| crystal | space group | theory | optical permittivity ε_opt | ionic dielectric constant ε_ion | real part of the refractive index | birefringence Δn | reflectance in the transparent region below the gap | αel [Å³ per formula unit] |
|---|---|---|---|---|---|---|---|---|
| Ti2TeS6 | C2/m | r2SCAN and r2SCAN+rVV10 | 15.8 | 69.4 | 3.97 | 2.491 | 0.357 | 38.6 |